V<sub>2</sub>O<sub>3</sub>(SeO<sub>3</sub>)<sub>2</sub> (No. 14) by HSE06 => theoretical E<sub>gap</sub> 3.21 eV
Cs<sub>2</sub>KInAs<sub>2</sub> (No. 72) by HSE06 => theoretical minimum vertical gap between the valence and conduction bands 1.55 eV, theoretical band gap including spin-orbit coupling 1.42 eV